| Compound | System | Method | Remark | Result |
|---|---|---|---|---|
| a-InGaZnO₄ model prepared by cooling at 3 K/ps | Ga atom (neighbours O at 1.78, 1.83, 1.85 and 1.95 Å; nearest metal Ga at 3.00 Å; 3.45 Å from the defect) at interstitial H (charge +1; as a hydroxyl; nearest metals In at 2.6 Å, In at 2.6 Å, In at 2.6 Å, Zn at 2.7 Å and Zn at 3.0 Å) | HSE06 on r²SCAN geometries | such values missed their lab check; a learned potential made the glass; the sign means little, as η is near 1 | quadrupole coupling C_Q of ⁷¹Ga -31.4 MHz; field-gradient asymmetry η 0.92 |
| amorphous Ga-Zn oxide (Ga:Zn = 1:1) | Ga atom (bonded to 4 O at 1.81 to 1.89 Å) (the lower in coupling of 2 such), defect-free, quenched sample 6 | HSE06 on r²SCAN geometries | such values missed their lab check; a learned potential made the glass | quadrupole coupling C_Q of ⁷¹Ga -21.6 MHz |
| non-crystalline In-Ga oxide of metal composition In:Ga = 1:2 | Ga atom (bonded to 5 O; 3.19 Å from the defect) at interstitial H (charge -1; as a hydroxyl; nearest metals Ga at 2.5 Å, Ga at 2.6 Å, In at 2.7 Å, In at 3.2 Å and Ga at 3.2 Å) | LAK on r²SCAN geometries | such values missed their lab check; a learned potential made the glass; metals trap two of the electrons, and in HSE06 such forms are almost never as stable as charge +1 | quadrupole coupling C_Q of ⁷¹Ga 14.5 MHz |
| non-crystalline Ga-Zn oxide of metal composition Ga:Zn = 1:2 | Ga atom (bonded to 4 O at 1.79 to 1.89 Å), defect-free, quenched sample 6 | HSE06 on r²SCAN geometries | such values missed their lab check; a learned potential made the glass; the sign means little, as η is near 1 | quadrupole coupling C_Q of ⁷¹Ga -19.1 MHz |
| non-crystalline In-Ga oxide of metal composition In:Ga = 1:1 | Ga atom (bonded to 4 O; 3.87 Å from the defect) at interstitial H (charge +1; as a hydroxyl; nearest metals In at 2.4 Å, Ga at 2.4 Å, Ga at 2.5 Å, In at 2.6 Å and In at 3.8 Å) | r2SCAN | such values missed their lab check; a learned potential made the glass | quadrupole coupling C_Q of ⁷¹Ga 16.4 MHz; field-gradient asymmetry η 0.58 |
| amorphous multicomponent oxide with In, Ga and Zn cations in a mole ratio of 1:2:1 | Ga atom (neighbours O at 1.90, 1.91, 1.94 and 2.12 Å; H at 1.58 Å; nearest metal Zn at 2.90 Å; 1.58 Å from the defect) at an O vacancy with one H 3.5 Å away (charge -1; as H on metal; the missing O was bonded to 1 In and 2 Ga; the metals nearest to the vacant site are In at 1.5 Å, Ga at 1.7 Å, In at 2.6 Å, Ga at 2.9 Å and Ga at 3.2 Å) | HSE06 on r²SCAN geometries | such values missed their lab check; a learned potential made the glass; metals trap two of the electrons, and in HSE06 such forms are almost never as stable as charge +1 | quadrupole coupling C_Q of ⁷¹Ga -17.8 MHz; field-gradient asymmetry η 0.38 |
| amorphous Ga-Zn oxide (Ga:Zn = 5:1) | Ga atom (bonded to 5 O; 3.43 Å from the defect) at interstitial H (charge +1; as a hydroxyl; nearest metals Ga at 2.3 Å, Ga at 2.8 Å, Ga at 2.9 Å, Zn at 2.9 Å and Ga at 3.1 Å) | r2SCAN | such values missed their lab check; a learned potential made the glass | quadrupole coupling C_Q of ⁷¹Ga 23.6 MHz; field-gradient asymmetry η 0.89 |
| non-crystalline In-Ga oxide of metal composition In:Ga = 3:1 | Ga atom (bonded to 4 O; 2.67 Å from the defect) at interstitial H (charge -1; as H on metal; nearest metals In at 1.9 Å, In at 2.0 Å, Ga at 2.7 Å, In at 3.2 Å and In at 3.2 Å) | HSE06 on r²SCAN geometries | such values missed their lab check; a learned potential made the glass; usually not the lowest form at this charge; includes a lasting rearrangement of the glass | quadrupole coupling C_Q of ⁷¹Ga 19.0 MHz |
| amorphous multicomponent oxide with In, Ga and Zn cations in a mole ratio of 1:4:1 | Ga atom (bonded to 4 O; 2.44 Å from the defect) at interstitial H (charge -1; as a hydroxyl; nearest metals Ga at 2.4 Å, In at 2.7 Å, Ga at 3.0 Å, Ga at 3.3 Å and Ga at 3.4 Å) | HSE06 on r²SCAN geometries | such values missed their lab check; a learned potential made the glass; metals trap two of the electrons, and in HSE06 such forms are almost never as stable as charge +1; includes a lasting rearrangement of the glass; the sign means little, as η is near 1 | quadrupole coupling C_Q of ⁷¹Ga 14.2 MHz |
| non-crystalline Ga-Zn oxide of metal composition Ga:Zn = 2:1 | Ga atom (bonded to 4 O; 3.71 Å from the defect) at interstitial H (charge -1; as a hydroxyl; nearest metals Ga at 2.4 Å, Ga at 2.6 Å, Ga at 2.9 Å, Zn at 3.0 Å and Ga at 3.1 Å) | HSE06 on r²SCAN geometries | such values missed their lab check; a learned potential made the glass; metals trap two of the electrons | quadrupole coupling C_Q of ⁷¹Ga 21.2 MHz |
| non-crystalline In-Ga oxide of metal composition In:Ga = 1:5 | Ga atom (bonded to 5 O; 3.90 Å from the defect) at an O vacancy holding one H (charge -1; as H on metal; the missing O was bonded to 3 Ga; nearest metals Ga at 1.9 Å, Ga at 2.1 Å, Ga at 2.2 Å, Ga at 3.2 Å and Ga at 3.3 Å) | LAK on r²SCAN geometries | such values missed their lab check; a learned potential made the glass; metals trap two of the electrons, and in HSE06 such forms are almost never as stable as charge +1 | quadrupole coupling C_Q of ⁷¹Ga 13.0 MHz |
| amorphous multicomponent oxide with In, Ga and Zn cations in a mole ratio of 5:1:3 | Ga atom (bonded to 4 O at 1.84 to 1.88 Å), defect-free, quenched sample 5 | HSE06 on r²SCAN geometries | such values missed their lab check; a learned potential made the glass | quadrupole coupling C_Q of ⁷¹Ga 9.0 MHz |
| amorphous multicomponent oxide with In, Ga and Zn cations in a mole ratio of 3:2:1 | Ga atom (bonded to 4 O; to 5 O without the defect; 3.04 Å from the defect) at interstitial H (charge +1; as a hydroxyl; nearest metals Ga at 2.3 Å, Zn at 2.5 Å, Ga at 2.7 Å, In at 2.7 Å and Ga at 3.0 Å) | HSE06 on r²SCAN geometries | such values missed their lab check; a learned potential made the glass; the sign means little, as η is near 1 | quadrupole coupling C_Q of ⁷¹Ga -16.8 MHz |
| a-Ga₂O₃ | Ga atom (bonded to 4 O; 3.05 Å from the defect) at interstitial H (charge -1; as H on metal; nearest metals Ga at 1.6 Å, Ga at 2.3 Å, Ga at 3.0 Å, Ga at 3.1 Å and Ga at 3.2 Å) | HSE06 on r²SCAN geometries | such values missed their lab check; a learned potential made the glass; usually not the lowest form at this charge | quadrupole coupling C_Q of ⁷¹Ga 21.4 MHz |
| amorphous multicomponent oxide with In, Ga and Zn cations in a mole ratio of 4:1:1 | Ga atom (bonded to 5 O; 2.64 Å from the defect) at an O vacancy holding one H (charge -1; as H on metal; the missing O was bonded to 3 In and 1 Zn; nearest metals In at 1.9 Å, Zn at 2.2 Å, In at 2.3 Å, In at 2.5 Å and Ga at 3.2 Å) | LAK on r²SCAN geometries | such values missed their lab check; a learned potential made the glass; it may ionize in a larger cell; metals trap two of the electrons, and in HSE06 such forms are almost never as stable as charge +1 | quadrupole coupling C_Q of ⁷¹Ga 23.5 MHz |
| amorphous multicomponent oxide with In, Ga and Zn cations in a mole ratio of 1:3:6 | Ga atom (bonded to 4 O; 3.67 Å from the defect) at an O vacancy with one H 2.9 Å away (charge -1; as H on metal; the missing O was bonded to 1 Ga and 3 Zn; the metals nearest to the vacant site are Zn at 1.7 Å, Ga at 1.7 Å, Zn at 1.7 Å, Zn at 2.6 Å and Zn at 2.9 Å) | r2SCAN | such values missed their lab check; a learned potential made the glass; metals trap two of the electrons, and in HSE06 such forms are almost never as stable as charge +1 | quadrupole coupling C_Q of ⁷¹Ga 23.4 MHz; field-gradient asymmetry η 0.80 |